First-principles data

At the r²SCAN level, a (311)-oriented Zn2AuZr surface [Fm-3m] (remark: perhaps lowered by a distortion) shows a surface energy of 1.24 J/m².
According to r²SCAN, a (110)-oriented Al3Sr5F19 surface [I4/m] has a surface energy of 0.71 J/m².
At the r2SCAN+rVV10 level, the (01-11) surface of Hf2N2S [P-3m1] shows a surface energy of 1.39 J/m².
According to r²SCAN, a (130)-oriented Co7Ti2 surface [Fmmm] has a surface energy of 2.46 J/m².
According to r2SCAN+rVV10, a (331)-oriented pyrochlore Ir2Cd2O7 surface has a surface energy of 1.69 J/m².
At the r²SCAN level, the (0001) surface of Hf3SiC2 [P63/mmc] shows a surface energy of 2.46 J/m².
According to r2SCAN+rVV10, the (01-15) surface of ZnMnTe2 [R3m] (remark: may be polar) has a surface energy of 0.56 J/m².
At the r²SCAN level, a (10-17)-oriented layered alpha-AlLiO2 surface shows a surface energy of 1.25 J/m².
At the r2SCAN+rVV10 level, the (110) surface of La3ZnO [Imma] shows a surface energy of 1.10 J/m².
According to r2SCAN+rVV10, the (131) surface of Ca3Au2Bi2 [Cmmm] has a surface energy of 0.75 J/m².
At the r2SCAN+rVV10 level, a (10-10)-oriented Rh2Y surface [P6_3/mmc] shows a surface energy of 2.10 J/m².
According to r²SCAN, a (111)-oriented InBiO4 surface [P2/c] has a surface energy of 0.97 J/m².
At the r²SCAN level, a (201)-oriented Sn16Cd7Be8SrP32 surface [P-4] (remark: may be polar) shows a surface energy of 0.80 J/m².
According to r²SCAN, a (111)-oriented Pb2VO8Se2Cl surface [P2_1] has a surface energy of 0.33 J/m².
According to r²SCAN, a (111)-oriented Ga2Mg3Ge3 surface [Pnma] has a surface energy of 0.69 J/m².
According to r²SCAN, a (11-20)-oriented TiBaSi3O9 surface [P-6c2] has a surface energy of 1.54 J/m².
At the r²SCAN level, a (102)-oriented AuSc2 surface [Pnma] shows a surface energy of 1.49 J/m².
According to r²SCAN, a (012)-oriented NiZr2P surface [P2_1/m] (NSP calculation) has a surface energy of 1.69 J/m².
According to r²SCAN, a (201)-oriented Sn3Ba2S8 surface [C2/m] has a surface energy of 0.35 J/m².
According to r²SCAN, a (11-20)-oriented Bi2FeTb6 surface [P-62m] has a surface energy of 0.89 J/m².
According to r2SCAN+rVV10, a (110)-oriented In32P31F surface [P-43m] has a surface energy of 0.79 J/m².
At the r²SCAN level, a (114)-oriented In8Cu7PbTe16 surface [I-4] shows a surface energy of 0.27 J/m².
At the r2SCAN+rVV10 level, a (01-11)-oriented GeTe2 surface [P-3m1] shows a surface energy of 0.36 J/m².
At the r²SCAN level, the (105) surface of Pd3Pt2 [I4/mmm] shows a surface energy of 1.60 J/m².
According to r²SCAN, a (10-1)-oriented Ir5La8Sr surface [C2/m] (remark: perhaps lowered by a distortion) has a surface energy of 0.63 J/m².
According to r²SCAN, a (30-31)-oriented AgLa3SiS7 surface [P6_3] (remark: perhaps lowered by a distortion) has a surface energy of 0.69 J/m².
At the r2SCAN+rVV10 level, the (01-12) surface of corundum-type Ti2O3 [R-3c] shows a surface energy of 1.50 J/m².
According to r²SCAN, a (011)-oriented NaCa7O16 surface [P1] has a surface energy of 0.66 J/m².
At the r2SCAN+rVV10 level, a (10-12)-oriented Pb3Sc5 surface [P6_3/mcm] shows a surface energy of 1.22 J/m².
According to r²SCAN, the (010) surface of Y6Bi17CrO36 [P1] has a surface energy of 0.48 J/m².
According to r²SCAN, a (110)-oriented In2AgAsSe2 surface [Cc] has a surface energy of 0.44 J/m².
According to r²SCAN, a (010)-oriented Co3Y2Si5 surface [C2/c] has a surface energy of 1.49 J/m².